| Crystal | Space group | Theory | Result |
|---|---|---|---|
| C$_{20}$H$_{10}$Cl$_2$N$_2$O$_2$ | #2 | r2SCAN+rVV10 shifted to the HSE06 gap | refractive index at 589 nm in a direction 25° from the a axis 1.63; n at 589 nm along the indicatrix axis 27° from the crystallographic c axis 2.69; refractive index at 589 nm for light polarized at 19° to b 3.66 |
| MgVF$_5$ | #15 | r2SCAN+U shifted to the HSE06 gap | index of refraction for c-polarized light (589 nm) 1.44; index of refraction for 589 nm light polarized perpendicular to the bc-plane 1.50; index of refraction along b at a wavelength of 589 nm 1.50 |
| AcTaS$_4$ | #141 | r2SCAN+rVV10 shifted to the HSE06 gap | refractive index at 589 nm (E ⊥ c) 2.44; index of refraction for c-polarized light (589 nm) 2.63 |
| Sr2CuO2I | R-3m | r2SCAN shifted to the HSE06 gap+SOC | refractive index at 589 nm (E ⊥ c) 1.97; index of refraction for c-polarized light (589 nm) 1.93 |
| CsIr(PO$_4$)$_2$ | #12 | r2SCAN shifted to the HSE06 gap | refractive index at 589 nm for light polarized at 10° to b 4.43; refractive index at 589 nm in a direction 36° from the a axis 2.12; n at 589 nm along the indicatrix axis 28° from the crystallographic c axis 2.44 |
| TlYCrBr$_6$ | #5 | r2SCAN+U+rVV10 shifted to the HSE06 gap | refractive index at 589 nm in a direction 38° from the a axis 1.90; index of refraction along b at a wavelength of 589 nm 1.93; n at 589 nm along the indicatrix axis 42° from the crystallographic c axis 1.94 |
| KAgSe2 | C2/c | r2SCAN+rVV10 shifted to the HSE06 gap | refractive index at 589 nm in a direction 46° from the a axis 2.81; n at 589 nm along the indicatrix axis 27° from the crystallographic c axis 3.63; index of refraction along b at a wavelength of 589 nm 4.45 |
| Sr2BiBr | R-3m | r2SCAN+rVV10 shifted to the HSE06 gap | refractive index at 589 nm (E ⊥ c) 3.02; index of refraction for c-polarized light (589 nm) 3.34 |